Q: What does HSE06 on r2SCAN+rVV10 geometries give for the 180° domain wall on the (11-20) plane in wurtzite MgSe (armchair domain wall between opposite polarities, -3% biaxial strain transverse to the polar axis) (remark: not checked against measurements; small changes of the gap are unreliable)?
A: The calculated energy band gap (of a single domain, on the supercell's k-mesh) is 3.7 eV, the calculated energy band gap (with the walls, on the supercell's k-mesh) is 3.7 eV, the valence band maximum relative to that of a single domain is -0.02 eV and the conduction band offset relative to a single domain is 0.05 eV.

Q: What does rev-vdW-DF2 give for Ir–Cl bond scission in IrCl* to give Ir* and Cl* on Si-modified Ir(111) (16.5 Si adatoms per nm²) (in-plane cell area 1.03 nm²) (remark: this method missed its lab check on clean surfaces' barriers; the surface itself rearranges; the layer has a lower arrangement that the search missed; the saddle has no imaginary mode on a rigid slab; counts from the reactant's rearranged layer; the top may be too high, as its layer is in a higher form than the reactant's; the layer is metastable)?
A: The activation energy of the reverse reaction from the separately adsorbed products is 0.99 eV.

Q: What does r2SCAN-D4//ωB97X-D3(BJ) give for the gas-phase dissociative electron attachment e⁻ + ZrCl(NH2)3 → ZrCl(NH2)2⁻ + NH2 (remark: not checked against measurements)?
A: The thermochemical threshold Eth(0 K) is 3.76 eV.

Q: What does RPBE//rev-vdW-DF2 give for the conversion of MoO(OH)* and H* into MoO* and H2O* over the silicon-terminated (10-11) facet of hexagonal MoSi2 (remark: this method puts whole depositions too far uphill)?
A: The surface reaction energy ΔE, each adsorbate in its own cell is 1.24 eV.

Task: estimate the DFT-PBEsol result for vacancy-compensated Ni-doped Pca2₁ Hf0.5Zr0.5O2, Ni on 6.25% of cation sites and vacancies on 3.12% of O sites (fully relaxed at zero stress, one Hf15Zr15Ni2O62 special quasirandom structure, uniform switching path that exchanges the polar and spacer layers) (remark: not checked against measurements).
Answer: energy barrier for polarization reversal 51.2 meV per formula unit, end-point energy difference of the switching path (final minus initial) at fixed dopant arrangement 36.4 meV per formula unit and Ps = ΔP/2 along the c axis 45.0 μC/cm²

Task: estimate the HSE06 on r2SCAN geometries result for an O atom (bonded to 2 Ga and 1 Zn; 3.12 Å from the defect) at an O vacancy (charge +2; the missing O was bonded to 1 In, 1 Ga and 2 Zn; nearest metals In at 2.4 Å, Zn at 2.5 Å, Zn at 2.8 Å, Ga at 3.0 Å and Ga at 3.3 Å) in amorphous InGaZnO_x (In/Ga/Zn molar ratio 1/3/2) (remark: such values missed their lab check; a learned potential made the glass).
Answer: C_Q(¹⁷O) 4.96 MHz

Q: What does r2SCAN on r2SCAN+rVV10 geometries give for reacted CH2 (turned into CH3O (with OH from the slab, on Si)) on α-quartz SiO2(0001) with 9.7 geminal silanols per nm² (coverage 0.70 per nm²) (remark: other products may be lower)?
A: The ΔE_vac (adsorbate-covered minus adsorbate-free surface) is -0.14 eV.

Task: estimate the ωB97M-V//ωB97X-D3(BJ) result for gaseous GaMe2Cl (name: chlorodimethylgallium).
Answer: Ga 4p contribution to the orbital occupied by the extra electron at the optimized anion geometry 43 %, Ga 4s contribution to the orbital occupied by the extra electron at the optimized anion geometry 21 %, C 2p contribution to the orbital occupied by the extra electron at the optimized anion geometry 10 %, Cl 3p contribution to the orbital occupied by the extra electron at the optimized anion geometry 6 %, H 1s contribution to the orbital occupied by the extra electron at the optimized anion geometry 6 % and excess-electron orbital weight outside the occupied free-atom shells (relaxed anion) 11 %

Q: What does DFT (LDA) give for P42/nmc tetragonal HfO2, Dy on 12.5% of cation sites, compensating O vacancies on 3.12% of O sites (stress-free, Hf28Dy4O62 SQS supercell, one configuration) (remark: not checked against measurements; the tetragonal cell is distorted, and is tetragonal only on average; the cell is held, and may deform if free)?
A: The ε∞ (mean) is 5.08.

Q: What does DFT-r2SCAN give for a Zn atom (bonded to 5 O; 3.12 Å from the defect) at an O vacancy (charge +2; the missing O was bonded to 2 In and 2 Ga; nearest metals In at 2.2 Å, In at 2.5 Å, Ga at 2.5 Å, Ga at 2.6 Å and In at 3.0 Å) in amorphous InGaZnO_x (In/Ga/Zn molar ratio 2/1/1) (remark: such values missed their lab check; a learned potential made the glass; includes a lasting rearrangement of the glass)?
A: The ⁶⁷Zn quadrupole coupling constant (C_Q) is -19.4 MHz and the electric-field-gradient (EFG) asymmetry η is 0.53.

Task: estimate the RPBE + harmonic transition-state theory result for B interstitial migration in hexagonal cobalt (Co) in P63/mmc, #194 (ferromagnetic, in the fastest direction, within the (001) plane) (remark: this method missed its lab check on diffusivities).
Answer: log₁₀[D(100 °C)/(m² s⁻¹)] -17.7, log₁₀[D(400 °C)/(m² s⁻¹)] -12.4, log₁₀[D(800 °C)/(m² s⁻¹)] -9.9, activation energy for diffusion from the Arrhenius slope at 400 °C 0.89 eV and base-10 logarithm of the Arrhenius prefactor for diffusion in m²/s at 400 °C -5.7

Q: What does r2SCAN with HSE06 band edges + a hydrogenic model with r2SCAN's band mass give for the K interstitial (K_i) in wurtzite gallium nitride (remark: a lower state may be missing; the host's gap may be too narrow)?
A: The (+/0) defect level above the top of the valence band is 3.19 eV and the (+/0) defect level below the bottom of the conduction band is 0.03 eV.

Task: estimate the ωB97M-V/SMD//B3LYP-D4 with no outer waters result for [In(C2H5O7P2)(OH)(H2O)3]- in aqueous media (octahedral, singlet, ligand bound by 2 phosphoryl O, protonated at alcohol O and phosphoryl O; ligand, in any protonation state: 1-hydroxyethane-1,1-diphosphonate).
Answer: IAO-derived charge on the indium atom 1.56 e, intrinsic atomic orbital charge on the 1-hydroxyethane-1,1-diphosphonate ligand -2.23 e, average intrinsic atomic orbital (IAO) charge per coordinated water molecule 0.10 e, partial charge on the hydroxide ligand from intrinsic atomic orbital analysis -0.62 e and net atomic charge of the most positive H from IAO population analysis 0.437 e

Q: What does B2GP-PLYP-D3(BJ)//ωB97X-D3(BJ) give for the gas-phase dissociation Ga(EtCp) → Ga + EtCp (remark: not checked against measurements)?
A: The dissociation energy at 0 K is 3.67 eV.

Task: estimate the r2SCAN + T-matrix and Boltzmann transport result for substitutional O on the P site (OP) in zinc-blende indium phosphide ([defect] = 1×10²⁰ cm⁻³, q = -1, ignoring scattering from mobile carriers) (remark: this method missed its lab check on dopants that give free carriers; the defect's scattering is probably a little low).
Answer: phonon thermal conductivity at 200 K 40.5 W/m·K, phonon thermal conductivity at 400 K 22.4 W/m·K and phonon thermal conductivity at 600 K 15.3 W/m·K

Task: estimate the r2SCAN-D4//PBE0-D3(BJ) result for the gas-phase reaction Ta(iBu)F4 → TaHF4 + Me2C=CH2 (remark: not checked against measurements; the saddle lies below the separated products).
Answer: Δ‡H at 298 K (one step) 108.6 kJ/mol